Calculations on Ruddlesden-Popper Sr$_{2}$TiO$_{4}$ with revPBE+D3 (remark: of the electrons alone, at long wavelengths) yield a refractive index of 2.22 and a birefringence of 0.0673. With r2SCAN+rVV10 with independent particles and HSE06's gap, at 589 nm, we obtain for γ-AgI (structure from r2SCAN with the rVV10 vdW correction) a refractive index of 2.27 and a birefringence of 0.000. In experiments on it, the refractive index is 2.22 (sphalerite, at 589 nm). In experiments on AgI (iodyrite, P63mc), the size of the birefringence is 0.01 (single crystal, at 589 nm). With HSE06, we obtain for Ge (remark: of the electrons alone, at long wavelengths) a refractive index of 3.98 and a birefringence of 0.000. When it is measured, the refractive index is 4 (diamond, 298 K). With revPBE+D3, we obtain for magnesite (MgCO3) (space group R-3c) (remark: of the electrons alone, at long wavelengths) a refractive index of 1.66 and a birefringence of 0.195. Measurements on it find a refractive index of 1.65 (magnesite, orientation-averaged, visible, relative to air) and a size of the birefringence of 0.191 (magnesite, at 589 nm).